Q: What does hybrid DFT (HSE06) give for a Sc atom occupying a Si lattice site in 3C-SiC [F-43m, cubic] (3C polytype, charge 0, spin 1/2, about C3v symmetry, nucleus: Si with 4 C at 1.87 to 1.88 Å, 1.87 Å from the atom with the most spin, mean of 3 alike) (remark: the isotropic part lacks core polarization)?
A: The isotropic hyperfine interaction with the ²⁹Si nucleus is 26.9 MHz and the anisotropic ²⁹Si hyperfine constant b (A∥ = a + 2b) is 0.82 MHz.